amorphous ternary oxide containing indium and gallium in a mole ratio of 2 to 1, O atom (bonded to 4 In; 3.72 Å from the defect) at interstitial H (charge -1; as a hydroxyl; nearest metals Ga at 2.4 Å, In at 2.6 Å, Ga at 2.8 Å, In at 3.0 Å and In at 3.1 Å) / HSE06 on r2SCAN geometries (remark: such values missed their lab check; a learned potential made the glass; metals trap two of the electrons, and in HSE06 such forms are almost never as stable as charge +1) / oxygen-17 quadrupolar coupling C_Q: -2.29 MHz
amorphous ternary oxide containing indium and gallium in a mole ratio of 1 to 2, O atom (bonded to 1 In and 2 Ga; 3.31 Å from the defect) at an O vacancy (charge +2; the missing O was bonded to 1 In and 2 Ga; nearest metals In at 2.1 Å, Ga at 2.2 Å, Ga at 2.4 Å, Ga at 3.0 Å and Ga at 3.7 Å) / HSE06 on r2SCAN geometries (remark: such values missed their lab check; a learned potential made the glass; includes a lasting rearrangement of the glass) / oxygen-17 quadrupolar coupling C_Q: 4.82 MHz